First-principles data

Q: What does DFT (r2SCAN) give for cesium bismuth double molybdate in P2/c?
A: The volume per atom is 16.9 Å^3/atom.

Task: estimate the r2SCAN+rVV10 result for NaPt₂Se₃ in P6₃mc.
Answer: net magnetization 0.00 μB/atom

Task: estimate the DFT (r2SCAN) result for SrMn2P2 in I4/mmm.
Answer: E_f -1.00 eV atom⁻¹

Task: estimate the DFT (r2SCAN) result for dirubidium tungstate in C2/m.
Answer: volumetric mass density 4.86 g/cm³, energy relative to competing phases -122 meV atom⁻¹ and cohesion energy 5.34 eV atom⁻¹

Q: What does Boltzmann equation in r2SCAN+rVV10 give for LiAlSnSe4 in I-4?
A: The coherence fraction κ_C/(κ_P + κ_C) at room temperature from r2SCAN BTE calculations is 1.18 %, the lattice thermal conductivity anisotropy ratio κ_max/κ_min at room temperature (BTE, r2SCAN) is 1.59, the r2SCAN BTE phonon thermal conductivity κ_ph in the direction of poorest heat conduction at room temperature is 3.95 W/m·K, the r2SCAN BTE mode-averaged phonon linewidth normalized by frequency at room temperature is 1.13 % and the average lattice thermal conductivity at room temperature (r2SCAN+rVV10) is 4.72 W/m·K.

Task: estimate the DFT (r2SCAN) result for Zn₅OSe₄ in I4̄m2.
Answer: G-modulus 31 GPa and Young's modulus 82 GPa

Task: estimate the hybrid DFT (HSE06) result for WOI₂Br in C2/m.
Answer: computed bandgap energy 1.15 eV

Q: What does r2SCAN+rVV10 give for Sc₂GeSe in I4₁/amd (temperature: 300)?
A: The τ_4ph⁻¹/τ_tot⁻¹ for heat-carrying modes (r2SCAN-BTE, T = 300 K) is 9.0 % and the Λ_50 at room temperature (phonon BTE, r2SCAN) is 36.3 nm.